Simulation summary

Formula, Space group, System, Theory, Remark, Electron affinity (EA) [eV]
Nb3AsP2, Fdd2, "(100) surface, 7.1 Å film", HSE, doubtful, 3.77
HgBiAs, -, "(11-20)-oriented film, thickness ≈ 8 Å", GGA-PBEsol, -, 3.89
GdZnAsO, "P4/nmm, #129", "(100) face, film thickness 7.9 Å", HSEsol, -, 2.52
Ag2HgGeSeTe3, "Cm, #8", "(010) face, film thickness 4.4 Å", vdW-DF2, -, 4.30
MgZn3SeTe3, "Cm, #8", "(010) face, film thickness 8.5 Å", r²SCAN, -, 3.24
CsThS2F, "P21/m, #11", "(100) face, film thickness 7.9 Å", HSEsol, -, 1.88
HfSnGe2O8, "Cmmm, #65", "(010) face, film thickness 9.9 Å", r²SCAN+rVV10, -, 5.29
Mg3S2Se, "Immm, #71", "(100) face, film thickness 9.3 Å", HSE, -, 3.33
In3AlSb4, P3m1, "(11-20) surface, 4.5 Å film", MS-B86bl, -, 3.52
SnHg3Se4, "I-42m, #121", "(100) face, film thickness 12.5 Å", GGA-PBEsol, -, 4.35
CaPtH4, -, "(001)-oriented film, thickness: approx. 10 Å, indexing: ordered cell", LDA, -, 4.82
LiAuC2, "P-6m2, #187", "(11-20) face, film thickness 9.4 Å", HSE, -, 4.40
MgTe2, "Pnnm, #58", "(010) face, film thickness 10.6 Å", GGA-PBEsol, -, 4.12
SrRuSb2, "P4/nmm, #129", "(100) face, film thickness 4.4 Å", HSE, doubtful: this k-mesh is coarse for a metal, 3.76
Cu2HfS3, "P21/m, #11", "(010) face, film thickness 7.3 Å", r²SCAN, -, 3.84
RbGeF2Cl, P21/m, "(010) surface, 9.0 Å film", vdW-DF-C09, -, 2.13